Crystal & Symmetry & System & Method & Remark & Result \\
\hline
FePd3Cu(100) surface & Cmcm & 3.9 Å film & DFT-LDA & doubtful & spin polarisation near the Fermi level -59.89 % \\
Rb2OsF6 & Fm-3m & neutral F vacancy, 36-atom cell & r2SCAN meta-GGA & - & spin polarisation near the Fermi level -99.97 %; M_tot per cell 9 Bohr magnetons; largest atomic spin magnetic moment 1.678 Bohr magnetons \\
TiIrCoAl & F-43m & Cu(Ir), 1 in 8 & BEEF-vdW & doubtful: the average over energy may be far from the value at the Fermi level itself, and can even change the other way & spin polarisation near the Fermi level 42.22 % \\
MgMnAu2 & - & (110) slab, about 9 Å thick, with Cd for the outermost Mg & DFT (PBEsol) & doubtful & spin polarisation near the Fermi level -11.70 % \\